We ran r2SCAN on ordered Mg0.5Cd0.5Te in No. 26 (remark: without LO-TO splitting) and found that its maximum zone-center phonon frequency (no LO-TO splitting) is 253 cm⁻¹.